Crystal	Symmetry	System	Theory	Result
In2CuS4	P6_3mc, hexagonal	-	rev-vdW-DF2	density of states within about 0.4 eV of the Fermi level 0.477 states/eV per atom; spin polarisation near the Fermi level -5.30 %; largest spin moment on one atom 0.052 μB
Nb2V3	R-3m, rhombohedral	-	DFT (PBEsol)	volume 15 Å³/atom
V2Si5C7	R3m, rhombohedral	-	DFT (PBEsol)	density of states within about 0.4 eV of the Fermi level 0.307 states/eV per atom; spin polarisation near the Fermi level 6.86 %; largest spin moment on one atom 0.289 μB
NiV3Ge2Si2	Pmm2, orthorhombic	-	DFT (PBEsol)	formation energy -0.3 eV/atom
VTi3Si2N2	P-3m1, trigonal	at the lattice parameters of Ti3VAl2N2	DFT (PBEsol)	density of states within about 0.4 eV of the Fermi level 0.582 states/eV per atom
Y6GeTe3Se2	C2/m, monoclinic	-	MACE-MPA-0 (machine-learned potential)	bulk modulus 60 GPa
NbAu2	P6/mmm	+3% biaxial strain in the (0001) plane, other dimensions held	hybrid DFT (HSE06)	calculated band gap 0.0 eV
ordered Sn0.4Ge0.6Se0.4Te0.6	R-3m, rhombohedral	-	vdW-DF2	density of states within about 0.2 eV of the Fermi level 0.026 states/eV per atom